We ran r2SCAN+rVV10 on one In atom on free-standing monolayer 1H-MoTe2 with one Mo vacancy (at its deepest site) and found that its distance from the sheet's mid-plane is 0.00 Å, its Bader charge of In is 0.87 e, its Hirshfeld moment of In is 0.04 μB, its net spin moment is 3 μB and its shortest In-Te distance is 2.90 Å.

We ran r2SCAN+rVV10 on one Mn atom on free-standing monolayer 1T-TiS2 with two S vacancies, one in each face and as close as they can be (at the transition state for passing through) and found that its distance from the sheet's mid-plane is 1.15 Å, its Bader charge of Mn is 0.93 e, its Hirshfeld moment of Mn is 3.81 μB, its net spin moment is 1 μB, its shortest Mn-S distance is 2.19 Å and its shortest Mn-Ti distance is 2.76 Å.

We ran r2SCAN+rVV10 on single Fe adatom on a free-standing pristine 1T-PtS2 monolayer (relaxed adsorption geometry) (remark: this method missed its lab check) and found that its distance from the sheet's mid-plane is 2.17 Å.

When single In atom on suspended graphene with a one-ring pore (six C atoms removed) and O substituted at its 6 rim sites (at the highest point of the minimum-energy path through the sheet) is calculated with r2SCAN+rVV10, the distance from the sheet's mid-plane is 0.00 Å, the Bader charge of In is 0.90 e, the shortest In-O distance is 2.82 Å and the deformation energy of the sheet is 0.09 eV.

We ran r2SCAN+rVV10 on free-standing h-BN monolayer with one B vacancy and one Au adatom, at 4% biaxial tensile strain (at the highest point of the minimum-energy path through the sheet) and found that its distance from the sheet's mid-plane is 0.62 Å, its Bader charge of Au is 0.79 e, its Hirshfeld moment of Au is 0.00 μB, its net spin moment is 0 μB, its shortest Au-N distance is 1.94 Å and its deformation energy of the sheet is 0.88 eV.

When one Nb atom on free-standing monolayer 1H-MoSe2 with two Se vacancies, one in each face and as close as they can be (where it lands) is calculated with r2SCAN+rVV10 (remark: this method missed its lab check), the distance from the sheet's mid-plane is 1.72 Å.

When Fe/1H-NbS2 free-standing monolayer with one S2 double vacancy, both S atoms of a column removed (one Fe atom) (at the highest point of the minimum-energy path through the sheet) is calculated with rev-vdW-DF2, the distance from the sheet's mid-plane is 0.20 Å, the Bader charge of Fe is -0.45 e, the Hirshfeld moment of Fe is 1.11 μB, the net spin moment is 1.45 μB, the shortest Fe-Nb distance is 2.26 Å and the deformation energy of the sheet is 0.52 eV.

When one K atom on a free-standing 1H-WSe2 monolayer with an Se tetravacancy, two adjacent sites vacant in both the top and bottom faces (relaxed adsorption geometry) is calculated with r2SCAN+rVV10 (remark: this method missed its lab check), the distance from the sheet's mid-plane is 3.35 Å.

We ran r2SCAN+rVV10 on one Zr atom on a free-standing 1H-MoS2 sheet missing one complete MoS_6 trigonal prism (relaxed adsorption geometry) (remark: this method missed its lab check) and found that its distance from the sheet's mid-plane is 0.87 Å.

When single Cr atom on freestanding pristine monolayer GaSe (relaxed adsorption geometry) is calculated with r2SCAN+rVV10 (remark: this method missed its lab check), the distance from the sheet's mid-plane is 2.73 Å.

We ran r2SCAN+rVV10 on a single Ag atom on free-standing graphene with a single C vacancy (biaxial tension, 6%) (at the highest point of the minimum-energy path through the sheet) and found that its distance from the sheet's mid-plane is 0.00 Å, its Bader charge of Ag is 0.45 e, its Hirshfeld moment of Ag is 0.62 μB, its net spin moment is 3 μB, its shortest Ag-C distance is 1.93 Å and its deformation energy of the sheet is 0.68 eV.

We ran r2SCAN+rVV10 on one Ti atom on a free-standing 1H-WSe2 sheet missing one complete WSe_6 trigonal prism (at the highest point of the minimum-energy path through the sheet) and found that its distance from the sheet's mid-plane is 0.15 Å, its Bader charge of Ti is 1.24 e, its Hirshfeld moment of Ti is 0.96 μB, its net spin moment is 2 μB, its shortest Ti-W distance is 2.99 Å and its deformation energy of the sheet is 1.01 eV.